DFT results

At the r2SCAN level, Rh5IrAs3 (#119) shows a total magnetic moment per atom of 0.00 Bohr magnetons per atom. According to r²SCAN+U, t-LiFeO2 (#33) has an E_f of -1.94 eV per atom. As measured, LiFeO2 (cubic, Fm-3m) has a formation enthalpy of -769 kJ/mol, or -1.993 eV/atom (298 K). At the r²SCAN+U level, SrNiO2 (Pmmm) shows a modulus of elasticity in shear of 70 GPa and a Young's modulus of 176 GPa. At the r²SCAN+rVV10 level, Cs2Sc6GeTe8 (#162) shows a total magnetic moment per atom of 0.00 Bohr magnetons per atom. According to HSE06, Cu2CdGeTe2S2 (C2) has a theoretical minimum vertical gap between the valence and conduction bands of 1.08 eV. At the HSEsol level, Na4Mg5Al2SiP8 (#1) shows a total magnetic moment per atom of 0.00 Bohr magnetons per atom. At the r2SCAN level, CoZrO4 (#13) shows a V/N of 10.0 Å³ per atom. At the r²SCAN+U level, SrCu2O4 (P4/mnc) shows a modulus of elasticity in shear of 29 GPa and a Young's modulus of 76 GPa.